AgIr(SO4)2 in C2/m, Cd-for-Ag substitution (CdAg) by r2SCAN with HSE06 band edges (remark: further charges may be stable) => transition level above valence band (+1/0) 2.19 eV, transition level below conduction band (+1/0) 1.43 eV
Na5Nd4Si4O16F in I-4, Na monovacancy (VNa), on the 2a site, fractional coordinates 0, 0, 0 by r2SCAN with HSE06 band edges (remark: further charges may be stable) => zero phonon line (electron capture at charge 0) 5.02 eV, relaxation energy (electron capture at charge 0) 1.36 eV, mean phonon energy (electron capture at charge 0) 63 meV, lower bound on the Huang Rhys factor (electron capture at charge 0) 21.4, classical barrier to nonradiative capture (electron capture at charge 0) 2.48 eV, emission peak if radiative (electron capture at charge 0) 3.67 eV
Y(SeO3)F (100) in P21/m, outermost layer F, subsurface Se by r²SCAN => outer atoms move out from slab middle (F) -0.11 Å
Ba8AgBi5 (110) in I-4, outermost layer a half-occupied layer of Ag, subsurface Ba by r2SCAN+rVV10 => mean surface energy 0.58 J/m², mean tensile surface stress averaged over directions -0.2 N/m